{"formula": "IrAl2", "sg": "Fm-3m", "xc": "DFT (r2SCAN)", "density ρ [g/cm³]": 8.16, "formation energy with respect to competing phases [meV/atom]": 103, "E_coh [eV atom⁻¹]": 5.55, "D(EF) [per eV per atom]": 0.39}